v2-sregTM run on Rh₃Co₂Al₅ [P2/m, No. 10] finished: electronic DOS in a window of about ±0.4 eV centered on the Fermi energy = 0.381 states/eV per atom
LDA run on Y₃NiCu₂Al₃(101̄0) surface [P6̄2m, No. 189], 6.0 Å film (remark: doubtful: it includes the strain energy of another functional's geometry) finished: surface formation energy = 1.8 J/m²
HSE06 run on Sb₃Se₄, 2D sheet (remark: doubtful) finished: electronic DOS in a window of about ±0.4 eV centered on the Fermi energy = 0.290 states/eV per atom
PBEsol run on LaMn2BSi2 [P4/mmm], Sn substituting for Si, 1 in 8 finished: substitutional energy = 1.0 eV